r2SCAN+rVV10 predicts that a C atom (bonded to 3 H and O; C-O 1.48 Å) of intact adsorbed SiPh(OMe)3 on surface of dried amorphous SiO2, with exposed Si atoms under strain and 1.4 free OH per square nanometre (adsorbate coverage of 0.69 per nm²) (remark: one small patch, and a learned potential made the glass; the surface is metastable, as it has a lower form; at best metastable, as a reacted form is lower) has a smallest bond length d(C–H) of 1.08 Å, a maximum bond distance r_max(C–H) of 1.09 Å and a height h above the top non-H atom of the adsorbate-free slab of 0.8 Å.